First-principles data

Crystal & System & Functional & Remark & Height above the adsorbate-free surface's top heavy atom [Å] \\
\hline
0.25 ML O(fcc)/Ir(111)-(2×2) & C atom (bonded to H, C and 2 Co, and to Ir of the surface) of intact adsorbed dicobalt hexacarbonyl tert-butylacetylene, surface coverage 0.98 nm⁻² & r2SCAN+rVV10 & at best metastable, as a reacted form is lower & 0.9 \\
(2×1)-reconstructed Si(100) surface with each dimer atom capped by one F & F atom (in C5H2F6O2; bonded to C; F-C 1.33 Å; one of 3 alike) of reacted hexafluoroacetylacetone (enol) (inserted into a surface Si-Si bond), surface coverage 0.85 nm⁻² & r2SCAN+rVV10 & other products may be lower & 1.3 \\
Ru(0001), with a quarter layer of O in hcp hollows (2×2) & F atom (in F5W; bonded to W; F-W 1.87 Å) of the adsorbed product of the step WF6 → WF5* + F*, coverage 0.99 per nm² & r2SCAN+rVV10 & the product may have lower forms & 3.0 \\
pristine (0001) facet of β-phase Si₃N₄ & C atom (bonded to 2 F and 2 C; C-F 1.31 to 1.42 Å, C-C 1.57 Å) of intact adsorbed octafluorocyclobutane, surface coverage 0.67 nm⁻² & r2SCAN+rVV10 & the surface is metastable, as it has a lower form; at best metastable, as a reacted form is lower & 2.2 \\
bare wurtzite ZnO(10-10) & Cl atom (in Cl3Si; bonded to Si, and to Zn of the surface; Cl-Si 2.10 Å, Cl-surface Zn 2.56 Å) of the adsorbed product of the step Si2Cl6 → SiCl3* + SiCl3* (SiCl3 = trichlorosilyl), coverage 0.75 per nm² & r2SCAN+rVV10 & the product may have lower forms & 2.0 \\
bare GaAs(110) & F atom (bonded to B; F-B 1.38 Å; one of 2 alike) of intact adsorbed BF3, coverage 0.74 per nm² & r2SCAN+rVV10 & - & 1.0 \\